Ge2 Ni1 Pt1 Zr2 [No. 115]
functional: r2SCAN
formation energy: -0.97 eV per atom

Be2Hg2SeS3 [Pm]
functional: HSE06
calculated band gap: 1.99 eV

Ba1 Hf1 P1 Sb1 [No. 8]
functional: optPBE-vdW
volume: 28.6 Å³ per atom

Cd2 Pb3 S2 Se3 [No. 160]
functional: r2SCAN
density: 7.440 g/cm³
lattice constant a: 4.168 Å
mean distance from the Cd site to its 6 nearest neighbours: 2.846 Å